H at an interstitial site in amorphous In-Ga-Zn oxide (In:Ga:Zn = 1:3:6 at. ratio), 154-atom sample no. 3 / HISS + transition-state theory with r2SCAN prefactors (remark: a learned potential made the glass; the activation energy is too high, to judge by measurements) / log10 of the diffusivity's Arrhenius prefactor in cm²/s (charge +1, 100 to 400 °C) -2.0
H interstitial in amorphous In-Ga-O (In:Ga = 1:2), 180-atom sample no. 5 / r2SCAN + transition-state theory (remark: a learned potential made the glass; the activation energy is too high, to judge by measurements) / log10 of the diffusivity's Arrhenius prefactor in cm²/s (charge +1, 100 to 400 °C) -0.7
a-InGaZnO4 containing one V_O (cooling rate = 270 K/ps), 168-atom sample no. 6 / DD-PBE0 + transition-state theory with r2SCAN prefactors (remark: a learned potential made the glass; not checked against measurements) / log10 of the diffusivity's Arrhenius prefactor in cm²/s (charge +2, 100 to 400 °C) -1.4
V_O in a-In-Zn-O (In:Zn = 1:3), 153-atom sample no. 2 / HSE06 (relaxed in HSE06) + transition-state theory with r2SCAN prefactors (remark: a learned potential made the glass; not checked against measurements) / log10 of the diffusivity's Arrhenius prefactor in cm²/s (charge +2, 100 to 400 °C) -0.7
H at an interstitial site in amorphous In-Ga-Zn oxide (In:Ga:Zn = 5:1:3 at. ratio), 168-atom sample no. 5 / HISS + transition-state theory with r2SCAN prefactors (remark: a learned potential made the glass; the activation energy is too high, to judge by measurements) / log10 of the diffusivity's Arrhenius prefactor in cm²/s (charge +1, 100 to 400 °C) 0.2